Simulation summary

| compound | system | functional | mean length of the Si-Ru bonds to the surface [Å] | mean length of the C-Ru bonds to the surface [Å] | mean length of the N-Ru bonds to the surface [Å] | mean Bader charge of a molecule's largest adsorbed fragment [e] | change in the cell's dipole moment from the uninhibited surface (positive if its positive end points outward) [e Å] |
|---|---|---|---|---|---|---|---|
| clean Ru(0001) | full inhibitor layer of hexamethyldisilazane (bound by SiMe3(NHSiMe3) → Si2C6H18N* + ½ H2), grafting density 1.9 molecules/nm², 1.57 nm² simulation cell | r²SCAN+rVV10 | 3.03 | 2.27 | 2.41 | -0.37 | 1.28 |